Calculated properties

| formula | space group | functional | result |
|---|---|---|---|
| Cs2CdGeS4 | Fddd | r2SCAN+rVV10 | electron effective mass me* along the c direction 0.80 m_0; electron mass parallel to the b-axis 0.88 m_0; electron mass parallel to the a-axis 1.1 m_0 |
| trigonal LiAgZrF6 | P-31c | DFT-r2SCAN | electron eff. mass (ab plane) 0.83 m_0; electron effective mass me* along the c direction 0.68 m_0 |
| Ba2Cu2Te4O11Br2 | P-1 | DFT-r2SCAN | conduction-band effective mass at 20° to the b direction 3.2 m_0; electron effective mass along a direction 16° from [110] 5.2 m_0 |
| tetragonal HfP2S6 | P4_2/m | DFT-r2SCAN | electron eff. mass (ab plane) 0.87 m_0; electron effective mass me* along the c direction 0.91 m_0 |
| Rb4PoO4 | P-1 | DFT-r2SCAN | effective electron mass at 15° to the a direction 3.4 m_0; electron effective mass along a direction 16° from [01−1] 7.1 m_0; electron effective mass along a direction 27° from [1−1−1] 14 m_0 |
| monoclinic HfTeS4 | P2/m | r2SCAN+rVV10 | electron mass parallel to the b-axis 0.22 m_0; effective electron mass at 5° to the a direction 0.35 m_0; electron effective mass at 5° from c* 1.7 m_0 |
| tetragonal Ca6Al7O16F | I-42d | DFT-r2SCAN | electron eff. mass (ab plane) 0.56 m_0; electron effective mass me* along the c direction 0.58 m_0 |
| monoclinic Tm2Si2O7 | C2/m | DFT-r2SCAN | effective electron mass at 31° to the a direction 0.48 m_0; electron effective mass at 31° from c* 0.51 m_0; electron mass parallel to the b-axis 0.53 m_0 |